Simulation summary

KCaAg10 (P6/mmm, no. 191)
functional: r2SCAN
calculated density: 7.54 g/cm^3
cohesive energy per atom: 2.71 eV/atom
density of states at the Fermi energy: 0.309 per eV per atom

wurtzite GeSi (P63mc)
functional: r2SCAN
net magnetic moment μ: 0.0 μ_B/atom

Mn2O3 (R-3, no. 148), u: 4.0, double counting: following, bands: pbesol, kelvin: 600, wavelength: 633
functional: PBEsol+DMFT at 600 K with U = 4 eV and no U on the anions
PM-phase bandgap Eg in the DMFT calculation of optical spectra: 1.5 eV
DMFT reflectance at 633 nm: 28 %
DMFT-calculated linear absorption coefficient for 633 nm light: 15.1 per μm
DMFT absorption onset (α = 5 μm⁻¹) in the insulating state: 1.6 eV
α_sol (200 nm insulator film, DMFT): 56 %
experimental value: Mn2O3 (ζ, perovskite, P-1): band gap = 0.45 eV (direct)

Ti6MnFe14Si7 (R-3, no. 148)
functional: r2SCAN
maximum atomic magnetic moment μ_max: 2.85 μB
magnetisation μ0M: 0.11 T
magnitude of the spin polarization at the Fermi level: 100 %
energy change from FM to the most stable non-FM ordering: 9 meV per magnetic atom

RbCuO2 (Pmmm, no. 47)
functional: r²SCAN+U
K0: 58 GPa

K2Na2InAl3Bi4Sb12 (Pm, no. 6)
functional: r²SCAN+rVV10
K0: 25 GPa

KAl3SnP4(0001) slab (P3m1, no. 156)
functional: r²SCAN+rVV10
remark: may be polar
surface energy per unit area: 0.5 J m-2

ScCr(BO3)2 (R-3)
functional: r²SCAN+U
remark: the magnetic order is undecided
net magnetic moment μ: 0.3 μ_B/atom

(NF3)(CF4) (R3m, no. 160)
functional: BSE on r²SCAN
linear dichroism at the N 1s absorption edge: 14.86 Mb
BSE core-exciton binding energy of the first N K-edge peak: 9.7 eV

TaVP4 (C2/m, no. 12)
functional: r²SCAN, with independent particles
k_film(365 nm): 2.44
real part of the film's complex refractive index at 365 nm: 4.11

V2CAs MAX phase
functional: r2SCAN
spin polarization P of the electric current (P < 0 for minority spin): 0.00 %
smallest principal value of the plasma frequency tensor: 3.72 eV
free-carrier plasma frequency along the direction where it is highest: 4.63 eV
ρ × λ: 11.6 10⁻¹⁶ Ω m²
resistivity–mean free path product along the most favorable axis: 9.2 10⁻¹⁶ Ω m²
product of bulk resistivity and mean free path along the least favourable axis: 13.5 10⁻¹⁶ Ω m²

skutterudite Ge3Ir2Se3
functional: r2SCAN
calculated density: 8.73 g/cm^3
signed distance to the hull of all other phases (positive above): -85 meV per atom
cohesive energy per atom: 4.70 eV/atom
experimental value: IrGe1.5Se1.5 (alloy, skutterudite-type): density = 8.89 g/cm³ (298 K, X-ray diffraction)